DFT results

Crystal & Space group & Theory & B0 [GPa] \\
\hline
Sr2AgPdNi4Au4 & C2 & MACE-MPA-0 (machine-learned potential) & 86 \\